When gaseous La(SH)⁺ (doublet, cation of: (sulfanyl)lanthanum) is calculated with ωB97X-D3(BJ), the d(La–S) is 2.578 angstrom.